First-principles data

According to optB86b-vdW on r2SCAN geometries, Nb in an interstitial position (Nbᵢ) in tantalum nitride (Ta₄N₅) (I4/m) (remark: not checked against measurements) has a dissolution energy of Nb, referenced to bulk Nb of 0.24 eV.

According to PBEsol on rescaled r2SCAN geometries, interstitial O in HfB2 (P6/mmm) (most stable site, O next to 1 B, O taken from O2 gas) (remark: not checked against measurements) has a solution energy without ZPE correction of 1.85 eV and a ZPE-corrected solution energy (ZPE from r2SCAN) of 1.94 eV.

According to DD-PBE0 on r2SCAN geometries, a single Co impurity in phosphosilicate glass at 1 P : 8 Si (charge state +3, E_F at midgap, averaged over the lowest-energy site of each cell) (remark: not checked against measurements; the glass is a bond-switching model; charge or spin leaves the guest in some cells; an electronic state is unsure) has an incorporation energy relative to an isolated Co atom of 2.02 eV.

According to r2SCAN, an extra Si atom in amorphous Zr41Si11N48 (relaxed from the largest voids, mean over sites) (remark: not checked against measurements; a learned potential made the glass; the glass settled further at some sites) has a dissolution energy relative to bulk Si of 0.47 eV.